First-principles data

Ga2O3 (space group C2/m) (β-gallia-type structure, axes b < c < a, β = 104°, in shear on (100) along [001], other stresses relaxed) was studied in r²SCAN, where its distance between the Ga-O neighbours that the load stretches most (at 17.5% shear strain) equals 2.098 Å, its distance between the Ga-O neighbours that the load stretches most (at 21% shear strain) equals 2.165 Å, its distance between the Ga-O neighbours that the load stretches most (at 21.9% shear strain) equals 2.211 Å and its distance between the Ga-O neighbours that the load stretches most (at 22.3% shear strain) equals 2.246 Å.